Computed values

- 4H-SiC in P63mc, copper replacing silicon, 4H structure, hexagonal Si lattice site, charge-neutral, spin moment 3 μB per defect, 1×10²⁰ defects per cm³, orientation-averaged: HSE06 (partly with r²SCAN force constants) + T-matrix and Boltzmann transport (remark: the same calculation in r2SCAN missed its lab check; leaves out scattering by the defect's spin or reorientation; from a small supercell, whose images affect the defect strongly) lattice thermal conductivity κL at 300 K for a boundary mean free path of 20 nm 25.3 W/m-K, lattice thermal conductivity κL at 300 K for a boundary mean free path of 100 nm 53.2 W/m-K, lattice thermal conductivity κL at 300 K for a boundary mean free path of 1000 nm 94.0 W/m-K